| compound | space group | system | lab value | theory | result |
|---|---|---|---|---|---|
| Hf₃GaN | Cmcm | - | - | r2SCAN meta-GGA | density 12.60 g/cm³; energy above competing phases -46 meV/atom; cohesive energy 6.47 eV/atom; states at Fermi level 0.47 per eV per atom |
| NaSr₂Ta₃O₉ | P-3m1 | - | - | r2SCAN meta-GGA | density 7.63 g/cm³; energy above competing phases 26 meV/atom; cohesive energy 6.68 eV/atom; states at Fermi level 0.19 per eV per atom |
| Sm₂In₃Sn₃ | Pmmm | - | - | r²SCAN+rVV10 | density 8.19 g/cm³; energy above competing phases 10 meV/atom; states at Fermi level 0.41 per eV per atom |
| Sc₂PtGe | Amm2 | - | - | r2SCAN meta-GGA | density 7.85 g/cm³; energy above competing phases 16 meV/atom; cohesive energy 5.53 eV/atom; states at Fermi level 0.39 per eV per atom |
| Ba₂N | R-3m | - | - | r²SCAN+rVV10 | density 4.61 g/cm³; energy above competing phases -22 meV/atom; cohesive energy 3.72 eV/atom; states at Fermi level 0.62 per eV per atom |
| Fe₇Ga₃ | C2/m | - | - | r2SCAN meta-GGA | density 8.07 g/cm³; energy above competing phases 18 meV/atom; cohesive energy 4.22 eV/atom; states at Fermi level 0.42 per eV per atom |
| double perovskite Ba₂MnMoO₆ | - | - | - | r²SCAN+U | density 6.28 g/cm³; energy above competing phases -38 meV/atom |
| Er2Ni3In5 | Cmc21 | - | - | r2SCAN meta-GGA | density 9.28 g/cm³; energy above competing phases 31 meV/atom; states at Fermi level 0.51 per eV per atom |
| TaNb₂O₆ | P2₁/c | - | - | r2SCAN meta-GGA | density 7.30 g/cm³; energy above competing phases 38 meV/atom; cohesive energy 7.02 eV/atom |
| Pt₂Ge₃ | Pnma | - | - | r²SCAN+rVV10 | density 11.59 g/cm³; energy above competing phases -21 meV/atom; cohesive energy 5.28 eV/atom; states at Fermi level 0.21 per eV per atom |
| Sr₄LaO(BO₃)₃ | Cm | - | - | r2SCAN meta-GGA | density 4.32 g/cm³; energy above competing phases 9 meV/atom; cohesive energy 6.37 eV/atom |
| EuGa₂Te₄ | Cccm | - | - | r²SCAN+rVV10 | density 5.97 g/cm³; energy above competing phases -13 meV/atom; cohesive energy 3.49 eV/atom; states at Fermi level 0.23 per eV per atom |
| Y6NbO12 | R-3 | - | - | r2SCAN meta-GGA | density 5.29 g/cm³; energy above competing phases 30 meV/atom; cohesive energy 7.05 eV/atom; states at Fermi level 0.45 per eV per atom |
| Pd₂S₃ | Pmmn | - | - | vdW-DF-cx | density 4.89 g/cm³; energy above competing phases 69 meV/atom |
| Y₅Cu₂Bi | I4/mcm | - | - | r2SCAN meta-GGA | density 6.26 g/cm³; energy above competing phases 2 meV/atom; cohesive energy 4.25 eV/atom; states at Fermi level 0.95 per eV per atom |
| Mg3IrO6 | R3 | - | - | r2SCAN meta-GGA | density 5.74 g/cm³; energy above competing phases 24 meV/atom; cohesive energy 5.00 eV/atom |
| Hg7Cd8OsTe8Se8 | P1 | - | - | r²SCAN+rVV10 | density 6.95 g/cm³; energy above competing phases 130 meV/atom; cohesive energy 2.38 eV/atom |
| TaO | Pm-3m | no spin | - | r2SCAN meta-GGA | density 13.17 g/cm³; cohesive energy 7.56 eV/atom; states at Fermi level 0.266 per eV per atom |
| cubic perovskite BaMoO₃ | - | - | density 7.079 g/cm³ (perovskite type, X-ray cell volume) | DFT (PBEsol) | density 7.24 g/cm³; energy above competing phases -40 meV/atom; states at Fermi level 0.36 per eV per atom |
| Sc6Se5 | C2/m | - | - | r²SCAN+rVV10 | density 4.77 g/cm³; energy above competing phases 59 meV/atom; cohesive energy 5.16 eV/atom; states at Fermi level 0.57 per eV per atom |
| HfNi₁₂Ga₃ | Im-3m | - | - | r2SCAN meta-GGA | density 9.89 g/cm³; energy above competing phases 18 meV/atom; cohesive energy 4.74 eV/atom; states at Fermi level 0.76 per eV per atom |
| Li₄NiFe₃(PO₄)₄ | Pm | - | - | r²SCAN+U | density 3.67 g/cm³; energy above competing phases 1 meV/atom |
| La₃HgO | Imma | - | - | r²SCAN+rVV10 | density 8.26 g/cm³; energy above competing phases -7 meV/atom; cohesive energy 4.78 eV/atom; states at Fermi level 0.52 per eV per atom |
| Zn4SeS3 | R3m | - | - | r²SCAN+rVV10 | density 4.51 g/cm³; energy above competing phases 9 meV/atom; cohesive energy 3.26 eV/atom |